Computed values

crystal, space group, system, theory, work function [eV]
Pd2AgCu3, No. 123, "(101) surface, 5.7 Å thick film", HSE06 hybrid DFT, 4.4
NbTi2C3, No. 164, "(10-10) surface, 5.3 Å thick film", GGA-PBEsol, 3.9
CoNi2Te2, Ibam, "(010) surface, 5.2 Å film", r2SCAN meta-GGA, 4.4
UTcC2, Pnma, "(001) surface, 16.4 Å film", HSEsol, 4.9